First-principles data

- MgRhGa4 [Pmma]: DFT-r2SCAN formation energy per atom -0.36 eV per atom
- Zr4InC3 [P63/mmc]: DFT-r2SCAN formation energy per atom -0.94 eV per atom
- RuPt2 [Cmcm]: DFT-r2SCAN formation energy per atom 0.02 eV per atom
- Nd3Tl5 [Cmcm]: DFT-r2SCAN formation energy per atom -0.50 eV per atom
- Mo4ZnAlC2 [P-6m2]: DFT-r2SCAN formation energy per atom -0.10 eV per atom
- SrAg [Cmcm]: DFT-r2SCAN formation energy per atom -0.29 eV per atom
- Ca3Cu2Al2 [Pbcm]: DFT-r2SCAN formation energy per atom -0.24 eV per atom
- La3Mg2Zn [P4/mmm]: DFT-r2SCAN formation energy per atom -0.19 eV per atom
- NiAl14 [P4_2/mnm]: DFT-r2SCAN formation energy per atom 0.00 eV per atom
- Sc2Zn3Al3 [Pmmm]: DFT-r2SCAN formation energy per atom -0.40 eV per atom
- Mg2AgAl2 [C2/m]: DFT-r2SCAN formation energy per atom -0.02 eV per atom
- TaIrSn [F-43m]: DFT-r2SCAN formation energy per atom -0.62 eV per atom
- Rb2SeS [Cmcm]: r2SCAN+rVV10 formation energy per atom -1.08 eV per atom
- PdCuAu2 [Fm-3m]: DFT-r2SCAN formation energy per atom -0.07 eV per atom
- Cs3AgCu2Cl8 [C2/m]: r2SCAN+rVV10 formation energy per atom -1.45 eV per atom
- Ti3Ta [Imm2]: DFT-r2SCAN formation energy per atom 0.07 eV per atom